Compound  Space group  Case  Theory  Remark  Result
Zn2InAl2  -  (100) slab, about 10 Å thick (on the ordered crystal's own axes)  GGA-PBEsol  doubtful  D(E) averaged from about 0.2 eV below to about 0.2 eV above EF 0.410 states/eV per atom
V3Ga2N  P4132  C substituting for N, 12.5% C  r2SCAN meta-GGA  -  D(E) averaged from about 0.4 eV below to about 0.4 eV above EF 0.564 states/eV per atom
Ti2Ta2GeSi  #99  -  GGA-PBEsol  -  D(E) averaged from about 0.4 eV below to about 0.4 eV above EF 0.601 states/eV per atom
LaNiIn  #157  Au_Ni defect (6-fold site), 1 in 9  MS-B86bl  -  D(E) averaged from about 0.4 eV below to about 0.4 eV above EF 0.688 states/eV per atom